DFT results

formula; space group; method; D(E) averaged from about 0.2 eV below to about 0.2 eV above E_F [states/eV per atom]; mean Fermi velocity ⟨v_F⟩ [10⁵ m/s]
NiCu2Zn; Fm-3m; optB88-vdW; 0.436; 7.355